Computed values

cubic yttrium aluminum carbide (Y6Al2C) (space group No. 225), (1 1 1)-oriented surface, 11.1 Å thick; HISS; density of states within about 0.2 eV of the Fermi energy 0.505 states/eV per atom
Ir2Sn3 (space group C2/c), (010) surface, 12.0 Å film; HSE06; density of states within about 0.2 eV of the Fermi energy 0.292 states/eV per atom